Formula  Symmetry  Case  Theory  Remark  Result  experiment
Cu2AlBS4  I-4  -  optB86b-vdW  -  calculated band gap E_g 1.94 eV  -
wurtzite ZnTe  P63mc  +2.25% shear strain between [0001] and [1-100]  DFT-r2SCAN  -  lattice thermal conductivity at room temperature, averaged over x, y and z 15.10 W/(m·K); κ_ph(300 K) perpendicular to the c axis 15.36 W/(m·K); phonon thermal conductivity along the c-axis at room temperature 14.59 W/(m·K); average lattice thermal conductivity of the isotopically pure crystal at room temperature 15.65 W/(m·K)  unstrained ZnTe (F-43m): thermal conductivity = 18 W/(m K) (300 K, lattice part); unstrained ZnTe (cubic, F-43m): thermal conductivity = 0.18 W/(cm K) (300 K)
Lu3ScSe3O4  Amm2  -  DFT-r2SCAN  -  E_f -3.01 eV per atom  -
BaSrAl2Ga2O8  P-3  -  DFT (LDA)  -  calculated band gap E_g 3.55 eV  -
Ga3As2Sb  P3m1  -  r²SCAN+D3(BJ)  doubtful: it includes the strain energy of another functional's geometry  E_f -0.33 eV per atom  -
SrGaP  P4/nmm  -  DFT (LDA)  doubtful: it includes the strain energy of another functional's geometry  E_f -0.69 eV per atom  -
Al4P3Sb  P3m1  on the lattice of Ga4P3Sb  DFT-r2SCAN  without LO-TO splitting  top zone-centre optical mode 462 cm-1  -
ScBiS2  C2/c  -2.4% uniaxial strain along [010]  DFT-PBEsol  without LO-TO splitting  top zone-centre optical mode 365 cm-1  -
Ti2TaMoNb2C6  C2  (001)-plane biaxial strain: -1.5%, cell clamped out of plane  MN15-L  -  DOS near E_F (about ±0.4 eV) 0.297 states/eV per atom  -
Sn5GeSi4C2  Cm  +2% biaxial strain in the (001) plane, other dimensions held  DFT-r2SCAN  -  ⟨d_NN⟩ 2.196 Å; shortest Ge nearest-neighbour distance 2.152 Å; longest Ge bond length in the first coordination shell 2.201 Å  -
ordered YNaSTe0.5Se0.5  Amm2  -  DFT (LDA)  -  electron effective mass m* 0.34 m_e  -
NbNi4Ga  C2/m  (010) plane strained biaxially by -1%  DFT (LDA)  -  calculated band gap E_g 0.00 eV  -
Ca2Rh6GaSnGe2  P-6m2  -  OFR2  -  DOS near E_F (about ±0.4 eV) 0.486 states/eV per atom  -
PbHgS2  P3m1  on the lattice of CdHgS2  PET-OMAD-S (machine-learned potential)  -  minimum optical phonon frequency ω_min at the Γ point (imaginary modes negative) -42.66 cm-1  -
MgSn8  I4/mmm  -  DFT-r2SCAN  without LO-TO splitting  top zone-centre optical mode 168 cm-1  -
TiVP  Pmmn  -  HSE03  -  calculated band gap E_g 0.00 eV  -